Simulation summary

InGa3N4 [Amm2] by GGA-PBEsol → V/N 12 Å³/atom
Al1 In1 Zn1 [P4/nmm] by r2SCAN+D3(BJ) → V/N 19 Å³/atom
cubic perovskite BaOsO3, pressure: 8 GPa by r2SCAN+SOC → V/N 13 Å³/atom
Be1 Se2 Zn1 [P-4m2] by r2SCAN+D3(BJ) → V/N 20 Å³/atom
Al3 Au1 Cu2 Sc2 Zr1 [Amm2] by AM05 → V/N 17 Å³/atom
Ti2NbPd [Cmmm] by r2SCAN+rVV10 → V/N 16 Å³/atom
W4AlC [I422] by r²SCAN → V/N 13 Å³/atom
Ag2 Cu2 S4 Ti1 [I-42m] by MACE-MPA-0 (machine-learned potential) → V/N 20 Å³/atom